formula  space group  case  functional  remark  result
tetragonal Na₂BrCl  P4/mmm, tetragonal  (110) face, thickness t = 11.5 Å  GGA-PBEsol  -  average nearest-neighbor distance 2.830 Å; film thickness (nucleus to nucleus) 9.014 Å; shortest interatomic distance 2.744 Å
orthorhombic B₃N₂P  Imm2, orthorhombic  -  PET-OMat-S+D3(BJ) (machine-learned potential)  -  ΔH_f -0.6 eV per atom
δ′-niobium(III) nitride  -  carbon substitutional on nitrogen (CN), 1 in every 18 substituted  MACE-MPA-0 (machine-learned potential)  -  substitutional energy 1.7 eV
trigonal Hf₂ZrC₃  P3̄m1, trigonal  chlorine substitutional on carbon (ClC) (next to 3 Hf and 3 Zr), 1 in every 12 substituted  GGA-PBE  doubtful: it includes the strain energy of another functional's geometry  substitutional energy 0.7 eV
hexagonal WMo₃N₄  P6̄m2, hexagonal  (112̄0) face, thickness t = 4.3 Å  MACE-MPA-0 (machine-learned potential)  -  surface energy σ 2.1 J/m²
orthorhombic InAlPAs  Pmm2, orthorhombic  tin substitutional on aluminum (SnAl), 1 in every 8 substituted  r2SCAN meta-GGA  -  substitutional energy 2.1 eV
rhombohedral Ge₃C  R3m, rhombohedral  (112̄0) face, thickness t = 7.1 Å  DFT-LDA  -  surface energy σ 0.8 J/m²
monoclinic antimony(III) bromide (SbBr₃)  C2/m, monoclinic  free-standing 2D crystal, 2-layer slab  HSE06 hybrid DFT  -  computed direct band gap 3.098 eV